Computed values

Y$_5$Ag$_3$ (space group P4/mmm, no. 123) / r²SCAN / resistivity × MFP, worst axis: 162 ×10⁻¹⁶ Ω m²
YInSe$_3$ (space group P2$_1$/m, no. 11) / r2SCAN+rVV10 shifted to the HSE06 gap / long-wavelength refractive index: 2.50 / high-frequency dielectric constant: 6.24 / index of refraction n for 589 nm light: 2.74 / optical birefringence (λ → ∞): 0.143 / birefringence at 589 nm: 0.289 / threshold energy for direct absorption of 1 per micrometer: 2.28 eV
CoPS (space group Pbca) / r²SCAN / calculated direct gap E$_g$^dir: 1.42 eV
Sc$_5$Bi (space group Cmmm, no. 65) / r²SCAN / average partial charge on bismuth by Bader partitioning: -2.05 e
SrCaGeS$_4$ (space group P2$_1$/m, no. 11) / r²SCAN / Ca quadrupolar coupling constant C$_Q$ (absolute value): 1.95 MHz / highest-frequency Ca NQR line: 0.387 MHz / main component V$_{zz}$ of the EFG tensor at Ge: -1.38 ×10²¹ V/m² / η$_Q$(Ge): 0.28 / Ge quadrupolar coupling constant C$_Q$ (absolute value): 6.52 MHz / highest-frequency Ge NQR line: 1.08 MHz
Ca$_4$Ru$_2$O$_9$ (space group P2$_1$/c, no. 14), 99Ru Mössbauer spectrum / r²SCAN / average Mössbauer isomer shift (IS) referenced to ruthenium metal: 0.06 mm/s
LiMgPd$_2$In$_2$ (space group P$\bar{3}$m1, no. 164) / r²SCAN / unscreened plasma frequency: 6.10 eV / r.m.s. Fermi speed: 9.87 ×10⁵ m/s / ρλ: 13.4 ×10⁻¹⁶ Ω m² / minimum unscreened plasma frequency: 6.01 eV / max. plasma freq.: 6.15 eV / product of bulk resistivity and mean free path (ρ$_{0λ}$) along the optimal axis: 13.3 ×10⁻¹⁶ Ω m²
Sc$_2$Ir (space group Pnma, no. 62) / r²SCAN / electronic DOS at the Fermi energy: 1.24 per eV per atom